NiSi (nickel monosilicide) (Pnma), unsupported (100) film with a thickness of 0.77 nm, made, 12 atomic layers, both faces Si-terminated and cut 0.87 Å above the next Ni layer, with 5.4 Cl atoms/nm² adsorbed in an ordered layer on the top face, 300 K, current along [010]; PBEsol on rescaled r2SCAN geometries (remark: not checked against measurements); Sharvin conductance per width G$_{Sh}$/W at a Fermi-level offset of -0.2 eV 6.38 G₀/nm; Sharvin conductance per width G$_{Sh}$/W at a Fermi-level offset of -0.1 eV 5.75 G₀/nm; Sharvin conductance per width G$_{Sh}$/W at a Fermi-level offset of +0.1 eV 5.78 G₀/nm; Sharvin conductance per width G$_{Sh}$/W at a Fermi-level offset of +0.2 eV 4.78 G₀/nm
NiSi$_{2}$ (nickel disilicide) (Fm$\bar{3}$m), unsupported (111) film with a thickness of 2.18 nm, made, 21 atomic layers, both faces Si-terminated and cut 0.78 Å above the next Ni layer, 300 K, current along [1-21]; r²SCAN (remark: not checked against measurements); ballistic conductance per unit width G/W 13.8 G₀/nm; Sharvin conductance per unit area 0.490 ×10¹⁵ S/m²; (G$_{bal}$/A)/(G$_{bal}$/A)_bulk 0.857; CRTA conductivity divided by the bulk value at identical τ 0.710
Ir (iridium) (Fm$\bar{3}$m), unsupported (111) film with a thickness of 1.78 nm, made, 8 atomic layers, with 7.8 N atoms/nm² adsorbed in an ordered layer on the top face, 300 K, current along [10-1]; PBEsol + non-self-consistent spin-orbit coupling on rescaled r2SCAN geometries (remark: not checked against measurements); ballistic conductance per unit width G/W 30.1 G₀/nm; Sharvin conductance per unit area 1.32 ×10¹⁵ S/m²; (G$_{bal}$/A)/(G$_{bal}$/A)_bulk 0.679; CRTA conductivity divided by the bulk value at identical τ 0.465; fraction of the adsorbate-free film's ballistic conductance along the same lattice direction 0.798
Pt (Fm-3m), free-standing 1.8 nm thick (110) film, 13 atomic layers, 300 K, current along [1-10]; PBEsol + non-self-consistent spin-orbit coupling (remark: not checked against measurements); ballistic conductance per unit width G/W 31.2 G₀/nm; Sharvin conductance per unit area 1.34 ×10¹⁵ S/m²; (G$_{bal}$/A)/(G$_{bal}$/A)_bulk 0.763; CRTA conductivity divided by the bulk value at identical τ 0.569
Ta (elemental tantalum) (Im$\bar{3}$m), unsupported (100) film with a thickness of 0.66 nm, made, 4 atomic layers, 300 K, current along [001]; RPBE on rescaled r2SCAN geometries (remark: not checked against measurements); Sharvin conductance per width G$_{Sh}$/W at a Fermi-level offset of -0.2 eV 8.52 G₀/nm; Sharvin conductance per width G$_{Sh}$/W at a Fermi-level offset of -0.1 eV 7.76 G₀/nm; Sharvin conductance per width G$_{Sh}$/W at a Fermi-level offset of +0.1 eV 7.61 G₀/nm; Sharvin conductance per width G$_{Sh}$/W at a Fermi-level offset of +0.2 eV 9.84 G₀/nm
MoP (molybdenum monophosphide) (P$\bar{6}$m2), unsupported (0001) film with a thickness of 1.75 nm, made, 11 atomic layers, both faces Mo-terminated, with 5.5 H atoms/nm² adsorbed in an ordered layer on the top face, 300 K, current along [11-20]; RPBE on rescaled r2SCAN geometries (remark: not checked against measurements); ballistic conductance per unit width G/W 12.3 G₀/nm; Sharvin conductance per unit area 0.544 ×10¹⁵ S/m²; (G$_{bal}$/A)/(G$_{bal}$/A)_bulk 0.900; CRTA conductivity divided by the bulk value at identical τ 0.512; fraction of the adsorbate-free film's ballistic conductance along the same lattice direction 0.912
RuAl (ruthenium monoaluminide) (Pm$\bar{3}$m), unsupported (110) film with a thickness of 0.63 nm, made, 3 atomic layers, with 7.9 N atoms/nm² adsorbed in an ordered layer on the top face, 300 K, current along [1-10]; RPBE on rescaled r2SCAN geometries (remark: not checked against measurements); ballistic conductance per unit width G/W 3.37 G₀/nm; Sharvin conductance per unit area 0.407 ×10¹⁵ S/m²; (G$_{bal}$/A)/(G$_{bal}$/A)_bulk 0.307; CRTA conductivity divided by the bulk value at identical τ 0.142; fraction of the adsorbate-free film's ballistic conductance along the same lattice direction 0.465
NiAl (nickel monoaluminide) (Pm$\bar{3}$m), unsupported (111) film with a thickness of 0.74 nm, made, 9 atomic layers, both faces Al-terminated, with 7.1 F atoms/nm² adsorbed in an ordered layer on the top face, 300 K, current along [10-1]; PBEsol on rescaled r2SCAN geometries (remark: not checked against measurements); ballistic conductance per unit width G/W 8.85 G₀/nm; Sharvin conductance per unit area 0.922 ×10¹⁵ S/m²; (G$_{bal}$/A)/(G$_{bal}$/A)_bulk 0.894; CRTA conductivity divided by the bulk value at identical τ 0.814; fraction of the adsorbate-free film's ballistic conductance along the same lattice direction 0.913
Ru (P63/mmc), free-standing 0.7 nm thick (10-10) film, 6 atomic layers, both faces Ru-terminated and cut 0.78 Å above the next layer, with 8.7 Cl atoms/nm² adsorbed in an ordered layer on the top face, 300 K, current along [1-210]; PBEsol on rescaled r2SCAN geometries (remark: not checked against measurements; functionals differ widely on its moments; the adsorbed atoms are so close that they probably repel and overlap); Sharvin conductance per width G$_{Sh}$/W at a Fermi-level offset of -0.2 eV 13.0 G₀/nm; Sharvin conductance per width G$_{Sh}$/W at a Fermi-level offset of -0.1 eV 13.6 G₀/nm; Sharvin conductance per width G$_{Sh}$/W at a Fermi-level offset of +0.1 eV 11.7 G₀/nm; Sharvin conductance per width G$_{Sh}$/W at a Fermi-level offset of +0.2 eV 10.9 G₀/nm
TiN (Fm-3m), free-standing 0.85 nm thick (100) film, 4 atomic layers, 300 K, current along [001]; RPBE on rescaled r2SCAN geometries (remark: not checked against measurements); Sharvin conductance per width G$_{Sh}$/W at a Fermi-level offset of -0.2 eV 9.91 G₀/nm; Sharvin conductance per width G$_{Sh}$/W at a Fermi-level offset of -0.1 eV 10.4 G₀/nm; Sharvin conductance per width G$_{Sh}$/W at a Fermi-level offset of +0.1 eV 13.3 G₀/nm; Sharvin conductance per width G$_{Sh}$/W at a Fermi-level offset of +0.2 eV 14.3 G₀/nm
Cu (Fm-3m), free-standing 1.24 nm thick (111) film, 6 atomic layers, with 9 F atoms/nm² adsorbed in an ordered layer on the top face, 300 K, current along [10-1]; PBEsol on rescaled r2SCAN geometries (remark: not checked against measurements); Sharvin conductance per width G$_{Sh}$/W at a Fermi-level offset of -0.2 eV 12.4 G₀/nm; Sharvin conductance per width G$_{Sh}$/W at a Fermi-level offset of -0.1 eV 13.2 G₀/nm; Sharvin conductance per width G$_{Sh}$/W at a Fermi-level offset of +0.1 eV 14.1 G₀/nm; Sharvin conductance per width G$_{Sh}$/W at a Fermi-level offset of +0.2 eV 14.4 G₀/nm
TiSi$_{2}$ (titanium disilicide) (Fddd), unsupported (111) film with a thickness of 0.5 nm, made, with a the shortest axis and c the longest, 8 atomic layers, both faces Si-terminated and cut 0.28 Å above the next Si layer, 300 K, current along [10-1]; PBEsol on rescaled r2SCAN geometries (remark: not checked against measurements; partly reconstructed from the ideal cut); Sharvin conductance per width G$_{Sh}$/W at a Fermi-level offset of -0.2 eV 3.50 G₀/nm; Sharvin conductance per width G$_{Sh}$/W at a Fermi-level offset of -0.1 eV 3.19 G₀/nm; Sharvin conductance per width G$_{Sh}$/W at a Fermi-level offset of +0.1 eV 2.83 G₀/nm; Sharvin conductance per width G$_{Sh}$/W at a Fermi-level offset of +0.2 eV 2.40 G₀/nm
Mo (Im-3m), free-standing 0.91 nm thick (111) film, 10 atomic layers, 300 K, current along [1-21]; PBEsol on rescaled r2SCAN geometries (remark: not checked against measurements); ballistic conductance per unit width G/W 7.14 G₀/nm; Sharvin conductance per unit area 0.613 ×10¹⁵ S/m²; (G$_{bal}$/A)/(G$_{bal}$/A)_bulk 0.479; CRTA conductivity divided by the bulk value at identical τ 0.183
TiAl (titanium monoaluminide) (P4/mmm), unsupported (110) film with a thickness of 0.7 nm, made, indices of the four-atom cell, 5 atomic layers, both faces Al-terminated, 300 K, current along [001]; RPBE on rescaled r2SCAN geometries (remark: not checked against measurements; functionals differ widely on its moments); Sharvin conductance per width G$_{Sh}$/W at a Fermi-level offset of -0.2 eV 3.81 G₀/nm; Sharvin conductance per width G$_{Sh}$/W at a Fermi-level offset of -0.1 eV 4.17 G₀/nm; Sharvin conductance per width G$_{Sh}$/W at a Fermi-level offset of +0.1 eV 6.49 G₀/nm; Sharvin conductance per width G$_{Sh}$/W at a Fermi-level offset of +0.2 eV 6.88 G₀/nm
Au (gold) (Fm$\bar{3}$m), unsupported (100) film with a thickness of 1.86 nm, made, 9 atomic layers, 300 K, current along [011]; r²SCAN (remark: not checked against measurements); Sharvin conductance per width G$_{Sh}$/W at a Fermi-level offset of -0.2 eV 20.6 G₀/nm; Sharvin conductance per width G$_{Sh}$/W at a Fermi-level offset of -0.1 eV 20.5 G₀/nm; Sharvin conductance per width G$_{Sh}$/W at a Fermi-level offset of +0.1 eV 20.8 G₀/nm; Sharvin conductance per width G$_{Sh}$/W at a Fermi-level offset of +0.2 eV 21.6 G₀/nm
Al$_{3}$Sc (scandium trialuminide) (Pm$\bar{3}$m), unsupported (111) film with a thickness of 0.71 nm, made, 3 atomic layers, 300 K, current along [10-1]; PBEsol on rescaled r2SCAN geometries (remark: not checked against measurements); Sharvin conductance per width G$_{Sh}$/W at a Fermi-level offset of -0.2 eV 4.85 G₀/nm; Sharvin conductance per width G$_{Sh}$/W at a Fermi-level offset of -0.1 eV 2.70 G₀/nm; Sharvin conductance per width G$_{Sh}$/W at a Fermi-level offset of +0.1 eV 4.53 G₀/nm; Sharvin conductance per width G$_{Sh}$/W at a Fermi-level offset of +0.2 eV 5.22 G₀/nm
CoAl (cobalt monoaluminide) (Pm$\bar{3}$m), unsupported (110) film with a thickness of 1.2 nm, made, 6 atomic layers, 300 K, current along [001]; GGA-PBEsol (remark: not checked against measurements); ballistic conductance per unit width G/W 10.4 G₀/nm; Sharvin conductance per unit area 0.670 ×10¹⁵ S/m²; (G$_{bal}$/A)/(G$_{bal}$/A)_bulk 1.38; CRTA conductivity divided by the bulk value at identical τ 1.04
Co (P63/mmc), free-standing 1.78 nm thick (0001) film, 9 atomic layers, 300 K, current along [1-100]; RPBE on rescaled PBEsol geometries (remark: not checked against measurements); Sharvin conductance per width G$_{Sh}$/W at a Fermi-level offset of -0.2 eV 24.2 G₀/nm; Sharvin conductance per width G$_{Sh}$/W at a Fermi-level offset of -0.1 eV 25.2 G₀/nm; Sharvin conductance per width G$_{Sh}$/W at a Fermi-level offset of +0.1 eV 25.8 G₀/nm; Sharvin conductance per width G$_{Sh}$/W at a Fermi-level offset of +0.2 eV 26.9 G₀/nm
CoSi$_{2}$ (cobalt disilicide) (Fm$\bar{3}$m), unsupported (111) film with a thickness of 0.61 nm, made, 6 atomic layers, both faces Si-terminated and cut 0.77 Å above the next Co layer, with 8.2 N atoms/nm² adsorbed in an ordered layer on the top face, 300 K, current along [1-21]; r²SCAN (remark: not checked against measurements; the adsorbed layer is unstable against desorbing as molecules); ballistic conductance per unit width G/W 5.33 G₀/nm; Sharvin conductance per unit area 0.673 ×10¹⁵ S/m²; (G$_{bal}$/A)/(G$_{bal}$/A)_bulk 0.829; CRTA conductivity divided by the bulk value at identical τ 0.452; fraction of the adsorbate-free film's ballistic conductance along the same lattice direction 0.649
Rh (elemental rhodium) (Fm$\bar{3}$m), unsupported (111) film with a thickness of 1.76 nm, made, 8 atomic layers, with 8 N atoms/nm² adsorbed in an ordered layer on the top face, 300 K, current along [1-21]; r²SCAN (remark: not checked against measurements; magnetic here, unlike the bulk, perhaps spuriously; functionals differ widely on its moments; the adsorbed layer is unstable against desorbing as molecules); Sharvin conductance per width G$_{Sh}$/W at a Fermi-level offset of -0.2 eV 36.5 G₀/nm; Sharvin conductance per width G$_{Sh}$/W at a Fermi-level offset of -0.1 eV 36.8 G₀/nm; Sharvin conductance per width G$_{Sh}$/W at a Fermi-level offset of +0.1 eV 34.7 G₀/nm; Sharvin conductance per width G$_{Sh}$/W at a Fermi-level offset of +0.2 eV 33.4 G₀/nm
RhAl (rhodium aluminide) (Pm$\bar{3}$m), unsupported (110) film with a thickness of 0.84 nm, made, 4 atomic layers, 300 K, current along [001]; PBEsol on rescaled r2SCAN geometries (remark: not checked against measurements); Sharvin conductance per width G$_{Sh}$/W at a Fermi-level offset of -0.2 eV 7.91 G₀/nm; Sharvin conductance per width G$_{Sh}$/W at a Fermi-level offset of -0.1 eV 8.13 G₀/nm; Sharvin conductance per width G$_{Sh}$/W at a Fermi-level offset of +0.1 eV 7.76 G₀/nm; Sharvin conductance per width G$_{Sh}$/W at a Fermi-level offset of +0.2 eV 7.73 G₀/nm
Al1 Ir1 (Pm$\bar{3}$m), unsupported (110) film with a thickness of 1.06 nm, made, 5 atomic layers, with 7.9 Cl atoms/nm² adsorbed in an ordered layer on the top face, 300 K, current along [1-10]; r²SCAN (remark: not checked against measurements; the adsorbed atoms are so close that they probably repel and overlap); Sharvin conductance per width G$_{Sh}$/W at a Fermi-level offset of -0.2 eV 5.39 G₀/nm; Sharvin conductance per width G$_{Sh}$/W at a Fermi-level offset of -0.1 eV 5.14 G₀/nm; Sharvin conductance per width G$_{Sh}$/W at a Fermi-level offset of +0.1 eV 4.42 G₀/nm; Sharvin conductance per width G$_{Sh}$/W at a Fermi-level offset of +0.2 eV 3.93 G₀/nm
MoSi$_{2}$ (moly disilicide) (I4/mmm), unsupported (110) film with a thickness of 0.68 nm, made, 3 atomic layers, 300 K, current along [1-10]; PBEsol + non-self-consistent spin-orbit coupling on rescaled r2SCAN geometries (remark: not checked against measurements); Sharvin conductance per width G$_{Sh}$/W at a Fermi-level offset of -0.2 eV 5.64 G₀/nm; Sharvin conductance per width G$_{Sh}$/W at a Fermi-level offset of -0.1 eV 5.06 G₀/nm; Sharvin conductance per width G$_{Sh}$/W at a Fermi-level offset of +0.1 eV 5.41 G₀/nm; Sharvin conductance per width G$_{Sh}$/W at a Fermi-level offset of +0.2 eV 4.68 G₀/nm
WC (P-6m2), free-standing 2.98 nm thick (0001) film, 21 atomic layers, both faces W-terminated, 300 K, current along [1-100]; r²SCAN (remark: not checked against measurements); ballistic conductance per unit width G/W 11.7 G₀/nm; Sharvin conductance per unit area 0.304 ×10¹⁵ S/m²; (G$_{bal}$/A)/(G$_{bal}$/A)_bulk 1.15; CRTA conductivity divided by the bulk value at identical τ 1.10